Calculated properties

The vacancy–nitrogen complex (V(O)–N(O)) in zircon-type ZrSiO₄ (charge +2, spin 1/2, about Cs symmetry, nucleus: O with 1 Si at 1.63 Å and 2 Zr at 2.15 to 2.29 Å, 2.89 Å from the atom with the most spin, mean of 2 alike) was studied in HSE06, where its isotropic ¹⁷O hyperfine coupling a equals -1.71 MHz, its axial ¹⁷O hyperfine coupling b (A∥ = a + 2b) equals -2.11 MHz, its quadrupole coupling eQVzz/h of ¹⁷O equals -3.06 MHz, its field-gradient asymmetry η equals 0.74, its net spin on the atom (in its Voronoi cell) equals 0.010 electrons and its net p spin on the atom (in its PAW sphere) equals 0.009 electrons.
The sulfur–barium complex (S(O)–Ba(Hf)) in monoclinic hafnium oxide [P2₁/c] (charge +1, spin 1/2, on the O site with 3 Hf at a mean 2.08 Å, about C1 symmetry, nucleus: Hf with 7 O at 2.09 to 2.27 Å and 1 S at 2.54 Å, 2.54 Å from the atom with the most spin) was studied in r2SCAN on HSE06 geometries (remark: this charge is never the stable one), where its net spin on the atom (in its Voronoi cell) equals -0.001 electrons.
Within r2SCAN+rVV10//rev-vdW-DF2, HCOOH(a) → CHOH(a) + O(a) on Ir(211) precovered with 1.6 hexafluoroacetylacetonato ligands/nm² (1.82 nm² cell, hfac: hexafluoroacetylacetonate) (remark: the same calculation in rev-vdW-DF2 missed its lab check on clean surfaces' barriers; the clean surface's cell may differ in width) is found to have an energy of the transition state less that on the clean surface, both relative to the gas of -0.03 eV.
Within r2SCAN, an In atom (bonded to 5 O; 3.90 Å from the defect) at an O vacancy holding one H (charge +1; as H on metal; the missing O was bonded to 2 In and 2 Zn; nearest metals Zn at 1.9 Å, In at 2.2 Å, In at 2.3 Å, Zn at 2.7 Å and In at 3.8 Å) in amorphous In-Zn oxide (In:Zn = 5:1) (remark: such values missed their lab check, which had only other elements; a learned potential made the glass) is found to have a quadrupole coupling C_Q of ¹¹⁵In of 248 MHz and a field-gradient asymmetry η of 0.28.
The recoil ejection of Al from the surface of clean Al(110) surface after addition of 6.7 Br/nm² (kick along the outward normal to the Al atom, which has 7 Al-Al and 2 Al-Br bonds to the surface and lies 2.24 Å below the highest atom, 0.90 nm² cell at 0 K, one trajectory after a recoil of 9.541 eV, the departing fragment being the kicked atoms with any ligands that hung on them, less any that have broken away) was studied in r2SCAN molecular dynamics, where its force pulling the departing fragment back (at 239.16 fs) equals -1.01 eV/Å and its force pulling the departing fragment back (at 256.16 fs) equals -0.77 eV/Å.
B on N's site next to Mg on B's site in h-BN [P63/mmc] (at the measured lattice, charge 0, spin 1/2, about C1 symmetry, nucleus: N with 3 B at 1.42 to 1.47 Å, 2.72 Å from the atom with the most spin) was studied in PBEsol on HSE06 geometries, where its isotropic ¹⁴N hyperfine coupling a equals 0.23 MHz, its axial ¹⁴N hyperfine coupling b (A∥ = a + 2b) equals 1.87 MHz, its quadrupole coupling eQVzz/h of ¹⁴N equals 0.70 MHz and its net spin on the atom (in its Voronoi cell) equals 0.035 electrons.
Within RPBE, Au_5 supported on the 0.5 ML (2×1) phase of O chemisorbed in the threefold hollows of W(110) (lowest-energy isomer identified, without surface reaction) (remark: the same calculation in r2SCAN+rVV10 missed its lab check; a larger cell may hold a lower, longer shape) is found to have a binding energy per atom against isolated adatoms (positive if bound) of -0.03 eV, an energy to detach one atom as an isolated adatom of -0.18 eV, an energy per atom relative to the bulk metal of 0.11 eV, a binding energy per atom against free atoms (positive if bound) of 2.35 eV and an energy to split into adsorbed clusters of 3 and 2 atoms of -0.39 eV.
Within LAK on r2SCAN geometries, an H atom (neighbours Zn at 1.74 Å (which has 3 O), In at 2.00 Å (4 O); nearest O at 2.73 and 2.74 Å) at an O vacancy holding one H (charge +1; as H on metal; the missing O was bonded to 3 In and 1 Zn; nearest metals Zn at 2.0 Å, In at 2.3 Å, In at 2.4 Å, In at 2.8 Å and In at 2.8 Å) in amorphous In-Ga-Zn oxide (In:Ga:Zn = 5:1:6) (remark: such values missed their lab check, which had only other elements; a learned potential made the glass) is found to have a quadrupole coupling C_Q of ²H of 0.032 MHz and a field-gradient asymmetry η of 0.84.
a 6-atom Ir cluster on bare monoclinic WO3(001) (lowest form found, unreacted with the surface) was studied in rev-vdW-DF2 (remark: the same calculation in r2SCAN+rVV10 missed its lab check; an atom lies within the surface), where its binding energy per atom against isolated adatoms (positive if bound) equals 1.41 eV and its energy to detach one atom as an isolated adatom equals 1.78 eV.
The reaction Ta-N-H* + TiCl4 → Ta-N-TiCl3* + HCl (next cycle's ligand exchange; following N-H* + TaCl5 → N-TaCl4* + HCl and then N-TaCl4* + NH3 → N-TaCl3(NH2)* + HCl and then N-TaCl3(NH2)* + NH3 → N-TaCl2(NH2)2* + HCl and then N-TaCl2(NH2)2* + NH3 → N-TaCl(NH2)3* + HCl and then N-TaCl(NH2)3* + NH3 → N-Ta(NH2)4* + HCl; the grafted Ta is bonded to one NH of the surface) on β-Si₃N₄(0001) with respective NH₂ and NH surface densities of 6.0 and 6.0 nm⁻² (cell area 1.50 nm²) was studied in HSE06-D3(BJ)//r2SCAN+rVV10 (remark: not checked against measurements), where its reaction energy (from the separated reactants to the separated products) equals -0.70 eV, its reaction energy (from the separated reactants to the adsorbed products, before desorption) equals -1.07 eV and its desorption energy of the gaseous product equals 0.38 eV.
An In atom (bonded to 5 O; to 6 O without the defect; 2.71 Å from the defect) at an O vacancy with one H 2.8 Å away (charge -1; as H on metal; the missing O was bonded to 3 In; the metals nearest to the vacant site are In at 1.4 Å, Zn at 2.0 Å, Zn at 2.4 Å, In at 2.5 Å and Zn at 3.2 Å) in amorphous In-Zn oxide (In:Zn = 2:1) was studied in LAK on r2SCAN geometries (remark: such values missed their lab check, which had only other elements; a learned potential made the glass; the structure isn't a minimum in HSE06; it may ionize in a larger cell; metals trap two of the electrons, and in HSE06 such forms are almost never as stable as charge +1; the sign means little, as η is near 1), where its quadrupole coupling C_Q of ¹¹⁵In equals -228 MHz.
Within rev-vdW-DF2, the H adsorbate on a stepped Rh(211) slab (least tightly bound of 11 adsorbed H per cell (15.5 per nm²), on its energetically most favorable site, with the others kept on the surface) is found to have a vibrational frequency of H in the fixed host (lowest of three modes) of 737 cm⁻¹, a vibrational frequency of H in the fixed host (middle of three modes) of 808 cm⁻¹ and a vibrational frequency of H in the fixed host (highest of three modes) of 1147 cm⁻¹.
Within r2SCAN, Cr_Si at a 30° Si-core Shockley partial on the (0001) basal plane of silicon carbide (SiC) [P6₃mc] (4H polytype, Burgers vector 1/3⟨1-100⟩, line along ⟨11-20⟩, glide plane (0001), core structure: glide set, with its core atoms paired along the line, one defect per 12.3 Å of line) (remark: this method missed its lab check in Si) is found to have a binding energy to the dislocation (positive if they attract, charge 0) of 0.48 eV, a binding energy to the dislocation (positive if they attract, charge +1) of 0.93 eV and a binding energy to the dislocation (positive if they attract, charge -1) of 0.91 eV.
Within r2SCAN on r2SCAN+rVV10 geometries, a Si atom (in C3H9Si; bonded to 3 C, and to F of the surface) of reacted SiMe3Cl (split into C3H9FSi (with F from the slab, with no bond to the surface) and Cl (on Ga)) on GaN(10-10), with one F on each top Ga and one H on each top N (coverage 1.01 × 10¹⁴ cm⁻²) (remark: other products may be lower) is found to have a Bader charge of Si (ground state) of 2.90 e, a Bader charge of Si (with the core hole, counting its charge) of 2.17 e and an adsorbate's gain of Bader electrons with the core hole (which overstates the charge transfer) of 0.19.
A bismuth dopant on an indium site in cubic indium oxide (1 × 10²⁰ cm⁻³ defects in the +2 charge state on C2 indium sites, excluding phonon scattering by free carriers) was studied in PBEsol (partly with r2SCAN force constants) + T-matrix and Boltzmann transport (remark: the same calculation in r2SCAN missed its lab check on dopants that give free carriers; the defect's scattering is probably a little low), where its mean phonon-defect scattering rate from the force-constant change alone (0.5 THz) equals 0.010 ns⁻¹, its mean phonon-defect scattering rate from the force-constant change alone (1 THz) equals 0.16 ns⁻¹, its mean phonon-defect scattering rate from the force-constant change alone (1.5 THz) equals 0.86 ns⁻¹, its mean phonon-defect scattering rate from the force-constant change alone (2 THz) equals 3.1 ns⁻¹, its mean phonon-defect scattering rate from the force-constant change alone (3 THz) equals 23 ns⁻¹ and its mean phonon-defect scattering rate from the force-constant change alone (4 THz) equals 31 ns⁻¹.
Al,W-codoped polar orthorhombic Hf₀.₅Zr₀.₅O₂ (Pca2₁) with 12.5% Al and 6.25% W on the cation sites (stress-free, one SQS (Hf₁₃Zr₁₃Al₄W₂O₆₄), homogeneous switching, polar layers become spacers and spacers become polar) was studied in HSE06 on r2SCAN+rVV10 geometries (remark: another path to the same state is lower), where its calculated band gap (at the transition state) equals 4.1 eV.
A C atom (in CH3Al; bonded to 3 H and Al, and to Ti of the surface) of the adsorbed product of the step AlMe2* → AlMe* + Me* (earlier: AlMe3 monomer dissociates at its bond to Me) on clean TiN(100) (coverage 0.86 × 10¹⁴ cm⁻²) was studied in PBEsol ΔSCF on r2SCAN+rVV10 geometries (remark: not checked against measurements; the program warned about the relaxation's electronic state; the product may have lower forms), where its core-level C 1s binding-energy shift (relative to C bonded to 3 H and Al in gaseous AlMe3, after adding the adsorbate-free surface's work function) equals -2.65 eV.
Within RPBE//rev-vdW-DF2, Si₃H₈* on Ni/Si-terminated NiSi(111) precovered with 8.6 CO/nm² (supercell area of 1.16 nm²) (remark: the same calculation in rev-vdW-DF2 missed its lab check on clean surfaces; the surface itself rearranges; an adsorbed state may be short-lived) is found to have a change in adsorption energy from the clean surface (positive if weaker) of 0.07 eV.
the reaction Al(N(CH3)2)2(CH3O)* → Al(N(CH3)2)2* + CH3O* on Al-terminated D023-ZrAl3(110) was studied in harmonic transition-state theory on RPBE//rev-vdW-DF2, where its log10 of the forward rate constant in s⁻¹ (200 °C) equals 7.3, its log10 of the forward rate constant in s⁻¹ (300 °C) equals 8.5, its log10 of the forward rate constant in s⁻¹ (400 °C) equals 9.3, its log10 of the backward rate constant in s⁻¹ (300 °C, per site at unit coverages) equals 6.3 and its log10 of the reaction probability per collision from the gas (300 °C) equals 0.0.
Within r2SCAN, a chromium dopant on a lanthanum site in A-type lanthanum oxide (μ_tot(q = -2) = 5 μB, μ_tot(q = -3) = 4 μB) (remark: one charge is never the lowest (negative U); the spin is unsure; it has rearranged away from the named sites; this method missed its lab check) is found to have a transition level above valence band (-2/-3) of 4.02 eV and a transition level below conduction band (-2/-3) of 0.20 eV.
Within ωB97M-V//r2SCAN+rVV10, the reaction Co(dmae)* + Cl* + Hdmae(g) → Co(dmae)2* + HCl(g) (dmae = 2-dimethylaminoethoxide) at a top Co atom (originally bonded to 5 Cl) on CoCl2(10-14) (1.49 nm² cell) (remark: not checked against measurements) is found to have a reaction energy of the ligand's uptake of -0.36 eV.
Within CCSD(T)//ωB97X-D3(BJ), the gas-phase dissociative electron attachment e⁻ + Ta(NEt)Cl3 → TaCl3⁻ + NEt (remark: not checked against measurements; a ground state's spin is unsure) is found to have a thermochemical threshold energy at 0 K of 5.00 eV.
Within HSE06 ΔSCF on r2SCAN geometries, the hydrogen–aluminum complex (Hᵢ–Al(Zn)) in zinc-blende ZnS (charge 0, atom: Al with 1 H at 1.64 Å and 4 S at 2.32 to 2.56 Å, part of the defect) (remark: such values missed their lab check, which had only other elements) is found to have a core-level Al 2p binding-energy shift (relative to Al on Zn's site at charge +1) of -1.08 eV.
Within r2SCAN+rVV10 on r2SCAN geometries, an extra La atom in amorphous Al3O3N (charge +3, mean over cells) (remark: not checked against measurements; a learned potential made the glass) is found to have a barrier to migrate 10 Å from its lowest site of 4.74 eV.
Nb on Hf's site near the interface of amorphous HfO2 on amorphous SiO2 (0.2 Å into the amorphous HfO2 from interface 2, at a site bonded to 7 O) was studied in TASK (remark: one site in one model; not converged with the cell's size; the same calculation in HSE06 missed its lab check), where its transition level above valence band of amorphous HfO2 (0/-1) equals 4.15 eV.
Within r2SCAN+rVV10, the band of the bend of OH bonded to In and Si (one mode per cell) at the reacting site after the step In-O-H* + HfCl4 → In-O-HfCl3* + HCl (earlier: InMe3 binds at O-H and loses Me as CH4, then H2O replaces the grafted group's Me with OH, releasing CH4 (twice)) on hydroxylated α-cristobalite SiO₂(101) (single silanols, 4.9 OH/nm²) (1.6 nm² surface cell) (remark: such values missed their lab check in r2SCAN+rVV10; the product may have lower forms) is found to have a harmonic wavenumber of 1107 cm-1.
Within HSE06-D3(BJ)//r2SCAN+rVV10, the reaction Hf(Me2amd)2* + H(Me2amd)(g) → Hf(Me2amd)3* + H* (on O) (Me2amd = N,N'-dimethylacetamidinate) at a top Hf atom (originally bonded to 6 O) on m-HfO₂(1̄11), clean surface (1.31 nm² supercell) (remark: not checked against measurements; a state may be metastable; crowded by its periodic images; the last uptake includes an O atom's return to its site) is found to have a reaction energy of the ligand's uptake of -0.05 eV.
Within DD-PBE0 on HSE06 geometries, the antimony–nitrogen complex (Sb(Sn)–N(O)) in cassiterite (tin dioxide) (Q = +1, S = 1/2, point group ~Cs) is found to have a net spin on all the N atoms of 0.93 electrons, a net spin on all the O atoms of 0.09 electrons, a net spin on all the Sb atoms of -0.01 electrons and a net spin on all the Sn atoms of -0.01 electrons.
Within r2SCAN with a full core hole, an O atom (neighbours Ga at 1.88 Å (which has 4 O), In at 2.07 Å (4 O), Zn at 2.09 Å (4 O), Ga at 2.11 Å (5 O); 2.47 Å from the defect) at an O vacancy (charge +2; the missing O was bonded to 2 In, 1 Ga and 1 Zn; nearest metals Ga at 2.1 Å, In at 2.3 Å, Zn at 2.6 Å, In at 3.1 Å and Zn at 3.3 Å) in amorphous phase of In-Ga-Zn-O with 1:2:1 cation stoichiometry (broadening of 1 eV, energy axis shifted so the ZnO peak matches experiment) (remark: such values missed their lab check; a learned potential made the glass) is found to have an onset of the O K-edge absorption (where the cross-section reaches 0.25 Mb) of 532.09 eV, a centroid of the O K-edge absorption (over 528 to 548 eV) of 538.63 eV, a peak energy of the O K-edge absorption (1st of 3 peaks) of 535.4 eV, a peak energy of the O K-edge absorption (2nd of 3 peaks) of 540.9 eV and a peak energy of the O K-edge absorption (3rd of 3 peaks) of 545.6 eV.
The hydrogen–boron complex (Hᵢ–B(Al)) in aluminum nitride (AlN) (μ_tot(q = +1) = 0 μB, μ_tot(q = 0) = 1 μB) was studied in DD-r2SCAN (remark: one charge is never the lowest (negative U); such values missed their lab check), where its vertical emission energy if radiative (electron capture at charge +1) equals 0.90 eV, its vertical photoionization energy (electron release from charge 0) equals 3.19 eV, its vertical emission energy if radiative (hole capture at charge 0) equals 3.46 eV and its vertical photoionization energy (hole release from charge +1) equals 5.75 eV.
Within r2SCAN+rVV10, the reaction SiH2Cl* → SiHCl* + H* (decomposition of an adsorbed fragment; the group's H moves to a surface Ge atom that is two bonds from its site, and its Si atom bonds to a surface Ge atom that is two bonds from its site) at the two atoms of one dimer (Ge-SiH2Cl and Sn-Cl) on Ge(001)-(2×1), bare except at the reaction site (2.56 nm² supercell) (remark: a state with two lone dangling bonds may have a lower, spin-polarized form; the reference surface relaxed to a lower form) is found to have a length of the new H-Ge bond in the product of 1.54 Å and a length of the new Si-Ge bond in the product of 2.45 Å.
polar orthorhombic (Pca21) ZrO2 with Sr on 6.25% of the cation sites and Ta on 12.5% of the cation sites (stress-free, one quasi-random Zr26Ta4Sr2O64 cell, uniform polarization reversal with the polar and spacer layers swapping roles) was studied in PBEsol (remark: not checked against measurements), where its energy of the reversed state relative to the start, with the dopants left in place equals 4.4 meV per formula unit and its spontaneous polarization (half the charge switched along c) equals 49.9 μC/cm².